DFT results

Calculations on IrGaAl₂ (Cmcm) (cell parameters taken from CoGaAl₂) with DFT (PBEsol) yield a near-Fermi-level density of states (DOS, window half-width ≈ 0.2 eV) of 0.319 states/eV per atom.

Calculations on W4RhAl5 (P4/m) with hybrid DFT (HSE06) yield a near-Fermi-level density of states (DOS, window half-width ≈ 0.2 eV) of 0.453 states/eV per atom.